Simulation summary

The point defect Nb(Ga) in gallium nitride (charge 0, spin 1, about C3v symmetry, nucleus: Ga with 4 N at 1.93 to 1.95 Å, 3.24 Å from the atom with the most spin, mean of 6 alike) was studied in HSE06, where its ⁶⁹Ga nuclear quadrupole coupling eQV_zz/h equals -4.21 MHz, its asymmetry parameter η equals 0.67, its spin-up minus spin-down electron count in the atom's Voronoi cell equals 0.012 electrons, its spin-up minus spin-down s occupation in the atom's PAW sphere equals 0.005 electrons, its p-projected spin magnetization within the atom's PAW sphere equals 0.006 electrons and its d-orbital spin population in the atom's PAW sphere equals 0.001 electrons.
The (Si(Ga) + Ca(Ga)) complex in beta-gallium oxide (charge +1, spin 1/2, on the Ga site with 4 O at a mean 1.84 Å and the Ga site with 6 O at a mean 2.00 Å, about C1 symmetry, nucleus: Ga with 4 O at 1.83 to 1.87 Å, 4.28 Å from the atom with the most spin) was studied in r2SCAN on HSE06 geometries, where its ⁶⁹Ga nuclear quadrupole coupling eQV_zz/h equals 17.6 MHz and its spin-up minus spin-down electron count in the atom's Voronoi cell equals 0.001 electrons.
The (Mg(In) + Ga(In)) complex in bixbyite indium oxide in #206 (charge 0, spin 1/2, on the In site with 6 O at a mean 2.18 Å and the In site with 6 O at a mean 2.19 Å, about C1 symmetry, nucleus: Ga with 6 O at 2.00 to 2.15 Å, part of the defect, 2.15 Å from the atom with the most spin) was studied in HSE06 (remark: a lower, rearranged state exists), where its ⁶⁹Ga nuclear quadrupole coupling eQV_zz/h equals 14.2 MHz, its asymmetry parameter η equals 0.49, its spin-up minus spin-down electron count in the atom's Voronoi cell equals -0.007 electrons, its spin-up minus spin-down s occupation in the atom's PAW sphere equals -0.003 electrons, its p-projected spin magnetization within the atom's PAW sphere equals -0.005 electrons and its d-orbital spin population in the atom's PAW sphere equals -0.001 electrons.
Ga on Si's site next to S on O's site in α-quartz SiO2 in P3221 (charge +2, spin 1/2, about C1 symmetry, nucleus: Ga with 4 O at 1.74 to 2.01 Å, part of the defect, 3.6 Å from the atom with the most spin) was studied in PBEsol on HSE06 geometries, where its ⁶⁹Ga nuclear quadrupole coupling eQV_zz/h equals 61.5 MHz and its spin-up minus spin-down electron count in the atom's Voronoi cell equals 0.001 electrons.